Computed values

- pristine Al(111), ordered monolayer of the carboxylic acid C8H8O2 (R-COOH → RCOO* + ½ H2, R = benzyl), molecules packed at 3.63 per nm², 1 to a cell: r2SCAN+rVV10 on rev-vdW-DF2 geometries (remark: this kind of calculation missed its lab check; such changes were mostly too negative; a thicker slab binds a little more weakly) work function difference (coated minus uncoated) -1.40 eV
- beta-Ga2O3 [C2/m], Rh substitutional on Ga, charge +2, spin 1, on the Ga site with 6 O at a mean 2.00 Å, about Cs symmetry, nucleus: Rh with 6 O at 1.91 to 2.01 Å, part of the defect and with the most spin: DD-PBE0 on HSE06 geometries (remark: transition-metal guests' couplings missed their lab check; the orbital term is left out, and may be large) Fermi contact hyperfine coupling of ¹⁰³Rh 37.7 MHz, anisotropic ¹⁰³Rh hyperfine constant b (A∥ = a + 2b) -10.2 MHz
- aqueous cleavage of the Ge-Si bond of Ge(OH)2-Si on an edge of a ten-atom cage cut from silicon and capped with H, as on a (100) face, with Si elsewhere (a cluster model of SiGe) by OH⁻, associative attack at 1 molar etchant, with 3 more water molecules included explicitly: r2SCAN-D4/SMD//B3LYP-D4 (remark: this method missed its lab check; ωB97M-V's barriers for Ge and SiGe are far above those from measured etch rates) free energy of activation ΔG_act (25 °C, max. rise from reactants or any prior minimum) 57.6 kJ mol⁻¹, decadic logarithm of the Eyring–Polanyi rate per bond in s⁻¹ at 25 °C with etchant at 1 mol dm⁻³ 2.7
- 4H-SiC, vacancy–B complex (v_Si–B_Si), most stable configuration of each charge state: HSE06 (remark: the spin is unsure; the pair may not be bound; not checked against measurements) relaxation volume at charge -3, Fermi level at the top of the valence band -1.8 Å3, V_rel (q = -3, E_F = CBM) -2.9 Å3, strain derivative of the defect formation energy, dE_f/dε, for biaxial tension in the (001) plane, q = -3, E_F at the VBM 160 meV/%, strain derivative of the defect formation energy for uniaxial stress along [100] (tensile strain positive), charge state -3, E_F at the VBM, minimum over defect orientations 33 meV/%, max. dE_f/dε over orientations (uniaxial stress ∥ [100], tensile ε > 0, q = -3, E_F = E_VBM) 89 meV/%